Simulation summary

NaRh3B2 (P6/mmm) / r2SCAN / energy of formation: -0.4 eV/atom
SiNBr (No. 29) / r2SCAN+rVV10 / energy of formation: -1.1 eV/atom
Zn2Ca (No. 191) / r2SCAN / energy of formation: -0.3 eV/atom; vs observed: Zn2Ca (Imma): formation enthalpy -22.5 kcal/mol (298 K)
Hg2Au3Sr (No. 191) / r2SCAN / energy of formation: -0.3 eV/atom